Crystal	Symmetry	Method	Result
ZrWS5	Pc	r2SCAN+rVV10	enthalpy of formation -1.19 eV/atom
Mg6RuO8	Fm-3m	HSE06	calculated min. direct gap 2.08 eV
ZrMoMn	Imma	r²SCAN	enthalpy of formation -0.11 eV/atom
Si2S5	P1	r2SCAN+rVV10	enthalpy of formation -0.64 eV/atom